Calculated properties

Calculations on BCl3 adsorbed on amorphous Si3N4 with 4.3 NH2 and 4.3 NH per nm² (1.16 nm² cell) with transition-state theory on ωB97M-V//r2SCAN+rVV10 (remark: not checked against measurements; includes a surface proton's move; one patch of a glass that a learned potential made; the slab has a lower form) yield an Arrhenius Ea for molecular desorption at 250 °C of 1.74 eV, a log10 of the molecular desorption rate constant in s⁻¹ at 150 °C of -3.3, a log10 of the molecular desorption rate constant in s⁻¹ at 250 °C of 0.7, a log10 of the molecular desorption rate constant in s⁻¹ at 350 °C of 3.4 and a log10 of the molecular desorption rate constant in s⁻¹ at 450 °C of 5.3. Calculations on vacancy-mediated Al diffusion on the Ga sublattice in 3C-GaP (path: the lowest for long-range travel, charge -3) with HSE (remark: not checked against measurements) yield a diffusion barrier of 2.07 eV. Calculations on the aqueous equilibrium [TiOCl3(OH)]²⁻ + Cl⁻ + H⁺ ⇌ [TiOCl4(H2O)]²⁻ with r2SCAN-D4/SMD//B3LYP-D4 with 12 explicit outer waters (remark: not checked against measurements, and ωB97M-V/SMD's mean absolute error on binding constants is 1.8 log units) yield a log10(Keq) at T = 25 °C of -1.6. Calculations on ZrO₂, tetragonal, S.G. P42/nmc, 9.38% of cation sites occupied by Ce (zero stress, one Zr₂₉Ce₃O₆₄ special quasirandom structure (SQS)) with HSE (remark: the same calculation in r2SCAN+rVV10 missed its lab check) yield a mean static dielectric constant at fixed strain of 49.4, a minimum principal static dielectric constant (clamped, constant strain) of 20.1, a median principal value of the static relative permittivity tensor, constant strain of 62.1 and a maximum principal static dielectric constant, strain-clamped of 65.9. Calculations on Si–C bond cleavage in the SiC or SiCO cluster model Si(CH₂SiH₃)₂(OH)-CH₂SiH₃ by HF in aqueous solution (dissociative route in 1 M etchant with 3 extra explicit solvent waters) with PBE0-D3(BJ)/SMD//B3LYP-D4 (remark: this method missed its lab check; the change with temperature is unreliable) yield a log10 k (Eyring, per bond, k in s⁻¹, 80 °C, 1 M etchant) of -10.2. With B2GP-PLYP-D3(BJ)//ωB97X-D3(BJ), we obtain for the dissociative ionization channel e⁻ + In(OSiH₃) → SiH₃O⁺ + In + 2e⁻ (gas phase, rearranged cation) (remark: not checked against measurements) a thermochemical threshold at 0 K of 10.65 eV. Calculations on the reaction O-HfCl3* + H2O + H2O → O-HfCl2(OH)* + HCl + H2O (co-reactant's ligand exchange; following O-H* + HfCl4 → O-HfCl3* + HCl; the grafted Hf is bonded to one O and one OH of the surface) on α-cristobalite SiO₂(101) with 4.9 Q3 silanols (single Si-OH) per nm² (lateral cell area of 1.63 nm²) with HSE06-D3(BJ)//r2SCAN+rVV10 (remark: r2SCAN+rVV10 missed its lab check on barriers; a lower path may exist; the saddle may be that of another motion) yield an activation energy from the adsorbed state of 1.38 eV, a saddle-point energy relative to the separated reactants of -0.40 eV, an energy barrier of the reverse surface reaction, from adsorbed products of 0.13 eV and an overall energy barrier including desorption (largest rise from any state to a later one) of 2.07 eV. With HSE06 on r2SCAN geometries, we obtain for an O atom (bonded to 2 Ga and 1 Zn; 2.91 Å from the defect) at an O vacancy holding one H (charge -1; as H on metal; the missing O was bonded to 3 Ga; nearest metals Ga at 1.8 Å, Ga at 2.2 Å, Ga at 2.4 Å, Ga at 2.8 Å and Zn at 3.2 Å) in In-Ga-Zn oxide (amorphous, 1:4:1 metal atomic ratio) (remark: such values missed their lab check; a learned potential made the glass; it may ionize in a larger cell; metals trap two of the electrons, and in HSE06 such forms are almost never as stable as charge +1) a C_Q (e²qQ/h) of ¹⁷O of 4.49 MHz. Calculations on polar orthorhombic (Pca21) Hf0.5Zr0.5O2 with Sc on 6.25% of the cation sites and compensating vacancies on 1.56% of the O sites ((001) film at +1% biaxial strain, one quasi-random Hf15Zr15Sc2O63 cell, single domain, axis 1 the long one and 3 along the polarization as counted from fluorite) with LDA (remark: not checked against measurements) yield a piezoelectric stress constant e33 of -1.69 C/m², a piezoelectric stress constant e31 of -1.38 C/m², a piezoelectric stress constant e32 of -1.44 C/m², a piezoelectric stress constant e15 of -0.24 C/m² and a piezoelectric stress constant e24 of 0.65 C/m². Calculations on a substitutional Hg impurity at the Ga site in hexagonal GaN (spin state with total moment 2 μB for defect charge +1 and 1 μB for defect charge 0) with HSE (remark: such values missed their lab check) yield an E_rel (q = +1, from the q = 0 geometry) of 0.33 eV, a mean number of phonons emitted (Huang–Rhys factor) on relaxing in charge state +1 from the charge 0 geometry of 12, an accepting-mode phonon energy ħΩ for charge state +1, along the +1/0 configuration coordinate of 18 meV, an E_rel (q = 0, from the q = +1 geometry) of 0.42 eV, a mean number of phonons emitted (Huang–Rhys factor) on relaxing in charge state 0 from the charge +1 geometry of 14 and an accepting-mode phonon energy ħΩ for charge state 0, along the +1/0 configuration coordinate of 22 meV. Calculations on an isolated pair of neutral Ne and Lu atoms (lowest electronic state found, relative to the separate atoms) with scalar-relativistic PBE0 (remark: not checked against measurements) yield an interaction potential at an internuclear distance of 0.25 Å of 6804.6 eV, an interaction potential at an internuclear distance of 0.3 Å of 4393.8 eV, an interaction potential at an internuclear distance of 0.35 Å of 2912.5 eV, an interaction potential at an internuclear distance of 0.4 Å of 1999.4 eV, an interaction potential at an internuclear distance of 0.45 Å of 1419.3 eV and an interaction potential at an internuclear distance of 0.5 Å of 1031.7 eV. With rev-vdW-DF2, we obtain for the Si-terminated MoSi₂(10-11) slab (hexagonal bulk structure) with PH₂ adsorbed (remark: this method missed its lab check; the surface itself rearranges) a formation energy relative to PH₃(g) and H₂(g) of -1.48 eV. Calculations on bixbyite Y₂O₃(111) with 3.1 bridging OH nm⁻², after Cl substitution of 1.0 OH nm⁻² (A = 1.94 nm² per surface cell) with r2SCAN+rVV10 yield an E_vac(modified) − E_vac(unmodified), each relative to the potential deep in the slab of 0.68 eV. With transition-state theory on PBEsol with r2SCAN+rVV10's prefactor, we obtain for an isolated Al adatom on H-passivated Si(111) with one H per top-layer Si atom (remark: the same calculation in r2SCAN+rVV10 missed its lab check on barriers; the adatom is only metastable, as it can react with the surface; only a scale, as the barrier is under 3 kT) a hopping rate per path in the easiest direction at 250 °C of 1.1e+11 s⁻¹ and a hopping rate per path in the easiest direction at 400 °C of 2.2e+11 s⁻¹. With r2SCAN+rVV10, we obtain for the reaction GeH4(g) → GeH3* + H* (dissociative adsorption) at two neighbouring top atoms (bare Si and bare Si) on 4H-polytype SiC(0001) otherwise covered by H (lateral cell area of 0.98 nm²) (remark: its electronic state is in doubt; other bonds change too) a zero-point vibrational contribution to the energy of reaction, with the separated reactants as the zero of energy and the product as the final state of 0.04 eV. Calculations on an O atom (neighbours Ga at 1.83 Å (which has 4 O), Ga at 1.93 Å (5 O), Zn at 1.95 Å (4 O)) in amorphous InGaZnO₄ quenched at 270 K/ps (defect-free, melt-quenched sample 4, broadened by 1 eV, energy scale aligned to the experimental peak of ZnO) with r2SCAN with half a core hole (remark: not checked against measurements; a learned potential made the glass) yield a X-ray absorption cross section at the single peak of the oxygen K edge of 1.39 Mb. Calculations on the reaction CoCp(CO)2* → Co(cyclo[CCHCHCHCH])(CO)2* + H* on Al/Co-terminated CoAl(110) with rev-vdW-DF2 (remark: it probably has a faster way to split) yield a length of the breaking C-H bond in the transition state of 1.53 Å, an imaginary frequency of the transition state (magnitude, rigid slab) of 734 1/cm, a Bader charge on the adsorbate in the transition state (net) of -1.45 e and an E_ZPE(TS) − E_ZPE(IS) of -0.24 eV. With r2SCAN with a full core hole, we obtain for an O atom (neighbours Ga at 2.01 Å (which has 5 O), In at 2.07 Å (5 O), In at 2.08 Å (6 O), Zn at 2.18 Å (5 O)) in In-Ga-Zn oxide (amorphous, 2:1:1 metal atomic ratio) (quenched structure 2 without defects, reorganized into a lower-energy form, spectrum broadened by 1 eV, energy scale aligned using the measured ZnO peak) (remark: not checked against measurements; a learned potential made the glass) an absolute height of the 1st of 3 peaks in the oxygen K-edge absorption spectrum of 1.18 Mb, an O K-edge absorption cross section at the 2nd of 3 peaks of 0.75 Mb and an O K-edge XANES peak cross-section (peak 3 of 3) of 0.59 Mb. Calculations on an O atom (bonded to 3 In; 2.88 Å from the defect) at an O vacancy (charge 0; the missing O was bonded to 4 In; nearest metals In at 1.7 Å, In at 2.1 Å, In at 2.5 Å, In at 2.6 Å and Ga at 3.8 Å) in amorphous In-Ga oxide (In:Ga = 1:1) with r²SCAN (remark: such values missed their lab check; a learned potential made the glass; includes a lasting rearrangement of the glass) yield a C_Q (e²qQ/h) of ¹⁷O of 4.08 MHz and an asymmetry ηQ of the quadrupole coupling tensor of 0.22. With r2SCAN+rVV10, we obtain for the reaction Al-N + NH3 → Al-NH2 + H-N of one molecule with one Al-N bond in amorphous AlN (at one 1.84 Å bond picked as typical, with the attacked Al bonded to 4 N, and the leaving N to 4 Al at angles of 85°, 126° and 129° to the bond, in the product) (remark: a learned potential made the glass; other bonds change too; the attacked bond doesn't fully break) an interatomic distance from the attacked Al center to the leaving-group N of 2.04 Å, a r(Al_attacked–N_molecule) of 2.00 Å, a distance between the N of the molecule and the transferred H of 2.74 Å and a distance of the transferred hydrogen atom from the leaving nitrogen atom of 1.03 Å. Calculations on the gas-phase ligand exchange In(CH3)3 + SiH2Cl2 → In(CH3)2Cl + SiH2ClCH3 with ωB97X-D3(BJ) yield a reacting In-C bond length in reactant 1 of 2.15 Å, a Mayer bond order in reactant 1 of the In–C bond involved in the reaction of 1.03, an atomic charge of In in the first reactant from Hirshfeld population analysis of 0.60 e, a length of the reacting Si–Cl bond in the second reactant of 2.04 Å, a Si–Cl Mayer bond order in the second reactant (reacting bond) of 1.18 and a Hirshfeld charge of the silicon atom in the second reactant of 0.35 e. With r2SCAN+rVV10, we obtain for the reaction O-Hf(NEtMe)3* + H2O → O-Hf(NEtMe)2(OH)* + HNEtMe (co-reactant's ligand exchange; following O-H* + Hf(NEtMe)4 → O-Hf(NEtMe)3* + HNEtMe; the grafted Hf is bonded to two O of the surface) on hydroxylated monoclinic HfO2(-111), with 2.3 terminal OH and 2.3 bridging OH per nm² (1.31 nm² cell) (remark: not checked against measurements) an adsorption energy before reaction (negative if bound) of -1.34 eV, a reaction energy from separated reactants to separated products of -0.72 eV, a ΔE_rxn from the separated reactants to the separated products, at the most favourable site found of -0.92 eV, a reaction energy from separated reactants to adsorbed products, before desorption of -0.82 eV and a desorption energy E_des (gaseous product) of 0.09 eV. Calculations on HF on unpassivated, bare Ta(110) (adsorbed as the whole molecule, 0.81 per square nanometre) with r2SCAN+rVV10 (remark: at best metastable, as a reacted form is lower in r2SCAN+rVV10) yield a total Bader charge summed over the adsorbate atoms, net of nuclear charge of -0.18 e and a work function shift upon adsorption of -0.05 eV. Calculations on Sn on Ge's site at the 30° Shockley partial in Ge [Fd-3m] (Burgers vector 1/6⟨112⟩, line along ⟨110⟩, glide plane (111), core structure: glide set, with its core atoms paired along the line, one defect per 16.1 Å of line) with r²SCAN (remark: this method missed its lab check in Si) yield a binding energy to the dislocation (positive = attractive) at a Fermi level 0.09 eV above the VBM of 0.24 eV and a binding energy to the dislocation (positive = attractive) at a Fermi level 0.23 eV above the VBM of 0.24 eV.